- Pb4Sn4S4Te3Se (R3m): HSE06 (remark: doubtful: it includes the strain energy of another functional's geometry) E_mix (ref. PbSnSSe and PbSnSTe, both R3m) 3.241 meV/atom